delafossite AgAlO2 (R-3m) | DFT-r2SCAN | highest polar longitudinal frequency 820 cm-1